Computed values

[r²SCAN+rVV10//rev-vdW-DF2] the reaction CHOH* → CH* + OH* on Ru(0001) (remark: the same calculation in rev-vdW-DF2 missed its lab check): activation barrier from the adsorbed reactant = 0.38 eV
[transition-state theory on r²SCAN+rVV10] single Cu adatom at a triangular-microfacet step edge (B step) on the (111) face of Au (remark: this method missed its lab check on barriers; the prefactor is assumed, and may be tenfold off): rate per path of descending the step by exchange (25 °C) = 1.8e+09 s⁻¹, rate per path of descending the step by exchange (100 °C) = 7.7e+09 s⁻¹, rate per path of descending the step by exchange (250 °C) = 4.1e+10 s⁻¹, rate per path of descending the step by exchange (400 °C) = 1e+11 s⁻¹
[harmonic transition-state theory on r²SCAN+rVV10//rev-vdW-DF2] surface reaction HCOOH_ads → CHOH_ads + O_ads on Ir(111) with 11.6 × 10¹⁴ cm⁻² of preadsorbed F, cell cross-section 1.03 nm^2 (remark: the same calculation in rev-vdW-DF2 missed its lab check on clean surfaces' barriers): log10 of the forward rate constant in s⁻¹ (200 °C) = -7.3, log10 of the forward rate constant in s⁻¹ (300 °C) = -3.9, log10 of the forward rate constant in s⁻¹ (400 °C) = -1.4, log10 of the backward rate constant in s⁻¹ (300 °C, per site at unit coverages) = -0.3
[HSE06 + a hydrogenic model with r²SCAN's band mass] beta-molybdenum disilicide, substitutional H impurity at the Si site (remark: an unsure finite-size correction; a less sure level; this method missed its lab check): transition level above valence band (-1/-2) = 0.00 eV, transition level below conduction band (-1/-2) = 0.54 eV, transition level above valence band (-2/-3) = 0.02 eV, transition level below conduction band (-2/-3) = 0.51 eV
[r2SCAN meta-GGA] Si4O5N2 on Si(001), Si dangling bond (backed by three Si, a centre of the Pb family) with added S near the interface, 0.9 Å into the Si from interface 1 (remark: one site in one model; shallow levels aren't counted; a lower structure may be missing; the passivant also bonds to other atoms; a nearby site is lower; a lower state of another sort isn't counted; includes a wider rearrangement of the stack): stable charge with the Fermi level at the VBM of Si = 1 e, stable charge with the Fermi level at the CBM of Si = -1 e
[r²SCAN+rVV10] porous organosilicate glass (SiCOH) with a CH3:Si ratio of 2:3 (Si₂₇C₁₈O₄₅H₅₄ model), reaction Si-O + H2 → Si-H + H-O of one molecule with one Si-O bond, single typical site: bond length 1.63 Å, Si under attack with 3 O and 1 C neighbors, departing O with 2 Si neighbors and a bond angle of 133° (remark: the glass is a bond-switching model): calculated gap of the cell at Γ (before the molecule comes) = 6.33 eV, calculated gap of the cell at Γ (with the molecule beside it, before it reacts) = 6.37 eV, calculated gap of the cell at Γ (at the transition state) = 5.43 eV, calculated gap of the cell at Γ (in the product) = 5.92 eV
[r2SCAN meta-GGA] HZO (space group No. 7), substitutional Pt impurity at the Hf site, alloy with ordered site occupancies, energetically preferred defect structure taken separately for each charge (remark: the supercell may bias an open shell's anisotropy; not checked against measurements): slope of the formation energy with tensile biaxial strain in the (001) plane (charge -1, Fermi level at the valence band top) = 22 meV/%, slope of the formation energy with tensile strain under uniaxial stress along [100] (charge -1, Fermi level at the valence band top) = 7 meV/%
[ωB97M-V//ωB97X-D3(BJ)] the gas-phase dissociative ionization e⁻ + Sn(OH)(OiPr) → Sn(OiPr)⁺ + OH + 2 e⁻ (remark: not checked against measurements): thermochemical threshold energy at 0 K = 10.38 eV
[PBE0-D3(BJ)//ωB97X-D3(BJ)] gas-phase conversion of SiCl₄ to SiCl₃N(CH₃)₂ via protonolysis by HN(CH₃)₂ with release of HCl (remark: the same calculation in ωB97M-V missed its lab check on activation energies): activation enthalpy at 298 K (from separated reactants, singlet path) = 26.7 kJ/mol
[r²SCAN-D4/SMD//B3LYP-D4] Si–O bond cleavage in SiF₃-OSi(OH)₂F (a cluster model of SiO₂) by OH⁻ in aqueous solution, 3 additional explicit H₂O, etchant at 1 mol L⁻¹, associative reaction path (remark: this method missed its lab check): Gibbs energy of the fourth transition state relative to the separated reactants (Si-O breaks and 3 H transfers, 25 °C) = -36.7 kJ/mol, Gibbs energy of the product complex relative to the separated reactants (25 °C) = -89.5 kJ/mol
[r2SCAN meta-GGA] amorphous InGaZnO4 (cooled at 3 K/ps), O atom (bonded to 3 In; 2.97 Å from the defect) at an O vacancy holding one H (charge +1; as H on metal; the missing O was bonded to 3 In and 1 Zn; nearest metals Zn at 2.0 Å, In at 2.0 Å, In at 2.7 Å, In at 3.1 Å and Ga at 3.3 Å) (remark: not checked against measurements; a learned potential made the glass; without the cell's charged background, about 0.2 eV higher per unit of positive charge; with the core hole its sign may differ): initial-state O 1s binding-energy shift (relative to its element's mean in the defect-free film) = -0.60 eV, initial-state O 1s binding-energy shift (relative to the same atom without the defect) = -0.09 eV
[scalar-relativistic ωB97M-V] chromium–hafnium neutral-atom pair in isolation, pair energy minus the sum of the isolated-atom energies, lowest state found (remark: not checked against measurements; lacks spin-orbit coupling, which matters here): interaction energy (1.6 Å apart) = 4.659 eV, interaction energy (1.8 Å apart) = 1.084 eV, interaction energy (2 Å apart) = 0.086 eV
[DD-PBE0] O_i in a-In-Zn-O (In:Zn = 5:1), site hosting a peroxo group at defect charge 0, each O bound to two In (2.12, 2.19 Å for one and 2.18, 2.42 Å for the other), Fermi level at the bottom of the conduction band, with respect to 1/2 O₂ (remark: a learned potential made the glass; not checked against measurements, and a related check on crystals missed; one site in one model): formation energy (charge 0) = 0.74 eV, formation energy (charge -2) = -0.29 eV
[RPBE at r²SCAN's lattice] hafnon (hafnium orthosilicate), Al-H pair (Al_Si–Hᵢ), charge 0, C1 symmetry, local vibrational mode: the 3rd highest of 4, a bend or wag of H across its bond to O, in a phonon gap (remark: its lab check passed, but had no case like this): harmonic wavenumber = 786 cm-1
[r²SCAN+rVV10] monoclinic (P21/c) HfO2 with Y on 12.5% of the cation sites and compensating vacancies on 3.12% of the O sites, with the dopants filling adjacent cation planes in turn, normal to the polar phase's a axis, stress-free, Hf28Y4O62 cell (remark: not checked against measurements): mean optical permittivity = 4.45
[HSE06-D3(BJ)//r²SCAN+rVV10] α-cristobalite SiO₂(101) with 4.9 Q3 silanols (single Si-OH) per nm², reaction O-HfCl3* + HCOOH → O-HfCl2(O2CH)* + HCl (co-reactant's ligand exchange; following O-H* + HfCl4 → O-HfCl3* + HCl; the grafted Hf is bonded to one O and one OH of the surface), periodic surface cell, 1.63 nm² (remark: not checked against measurements): adsorption energy before reaction (negative if bound) = -1.01 eV, reaction energy (from the separated reactants to the separated products) = 0.09 eV, reaction energy (from the separated reactants to the separated products, at the best site found) = -0.05 eV, reaction energy (from the separated reactants to the adsorbed products, before desorption) = -0.12 eV, desorption energy of the gaseous product = 0.22 eV
[HSE06 hybrid DFT] Si2N2O (space group Cmc21), P on Si's site next to interstitial H, charge -1, spin 1/2, about C1 symmetry, nucleus: Si with 3 N at 1.64 to 1.75 Å and 1 O at 1.65 Å, 4.1 Å from the atom with the most spin (remark: this charge is never the stable one; the isotropic part lacks core polarization): principal ²⁹Si hyperfine value (smallest in size) = -6.88 MHz, principal ²⁹Si hyperfine value (middle in size) = -7.27 MHz, principal ²⁹Si hyperfine value (largest in size) = -10.5 MHz
[r²SCAN+rVV10] one Al atom on free-standing monolayer h-BN with a 21.8° tilt boundary of pentagons and heptagons, with N-N bonds (remark: this method missed its lab check): binding energy (at its deepest site, against the free atom, positive if bound) = 2.58 eV, energy relative to bulk Al (at its deepest site) = 1.15 eV, energy relative to an adatom on the pristine sheet (at its deepest site) = -2.28 eV
[ωB97M-V/SMD//B3LYP-D4] Ge–Si bond cleavage in Ge(SiH₃)(OH)₂-SiH₃ (a cluster model of SiGe) by NH₂O⁻ in aqueous solution, 3 additional explicit H₂O, etchant at 1 mol L⁻¹, associative reaction path (remark: this method missed its lab check; ωB97M-V's barriers for Ge and SiGe are far above those from measured etch rates): Gibbs energy barrier at 25 °C (largest rise from the reactants or any minimum reached first) = 75.6 kJ/mol, log10 of the Eyring rate per bond in s⁻¹ (25 °C, 1 mol/L of etchant) = -0.4, log10 of the second-order Eyring rate constant per bond in L mol⁻¹ s⁻¹ (25 °C, dilute limit) = 0.2
[r2SCAN meta-GGA] m-hafnia, C-H pair (C_O–Hᵢ), O site with 3 Hf ligands, mean bond length 2.08 Å, net spin moment 0 μB when the charge is +3 and 1 μB when it is +2, metastable geometry at charge +3 (remark: it has rearranged away from the named sites; one charge is never the lowest (negative U); one vibration describes it poorly; such values missed their lab check): Huang Rhys factor (charge +3, from the geometry of charge +2) = 29, effective phonon energy (charge +3, along the +3/+2 configuration coordinate) = 58 meV, effective phonon energy (charge +2, along the +3/+2 configuration coordinate) = 38 meV
[harmonic transition-state theory on rev-vdW-DF2] the reaction Ta((CH3)3CN)(NH3)* → Ta((CH3)3CN)* + NH3* on N-terminated ε-TaN(10-11) (remark: this method missed its lab check on barriers; the barrier may be too low, as DFT didn't follow the whole path): log10 of the forward rate constant in s⁻¹ (200 °C) = 5.9, log10 of the forward rate constant in s⁻¹ (300 °C) = 7.2, log10 of the forward rate constant in s⁻¹ (400 °C) = 8.1, log10 of the backward rate constant in s⁻¹ (300 °C, per site at unit coverages) = 5.5
[scalar-relativistic Hartree-Fock] an isolated pair of neutral H and Pd atoms, lowest electronic state found, relative to the separate atoms (remark: not checked against measurements): interaction energy (0.25 Å apart) = 603.8 eV, interaction energy (0.3 Å apart) = 413.8 eV, interaction energy (0.35 Å apart) = 289.9 eV, interaction energy (0.4 Å apart) = 205.2 eV, interaction energy (0.45 Å apart) = 146.5 eV, interaction energy (0.5 Å apart) = 105.6 eV
[PBEsol ΔSCF on r²SCAN+rVV10 geometries] clean NiSi(010) slab (Miller indices referred to the Pnma cell with b shortest), Zn atom (bonded to 2 C, and to 2 Si and Ni of the surface) of intact adsorbed ZnMe2, adsorbate coverage of 0.89 per nm² (remark: not checked against measurements; the thin slab distorts; the surface is metastable, as it has a lower form; at best metastable, as a reacted form is lower): core-level Zn 2p3/2 binding-energy shift (relative to Zn bonded to 2 C in gaseous ZnMe2, after adding the adsorbate-free surface's work function) = -2.75 eV
[r2SCAN meta-GGA] t-HfO₂:Ba (P42/nmc) with 6.25% Ba on the cation sublattice and 3.12% charge-compensating V_O on the O sublattice, relaxed lattice parameters and positions (zero stress), one Hf₃₀Ba₂O₆₂ SQS, no configurational averaging (remark: the same calculation in r2SCAN+rVV10 missed its lab check; the tetragonal cell is distorted, and is tetragonal only on average): mean static permittivity (at fixed strain) = 27.3, lowest principal static permittivity (at fixed strain) = 22.6, middle principal static permittivity (at fixed strain) = 27.8, highest principal static permittivity (at fixed strain) = 31.4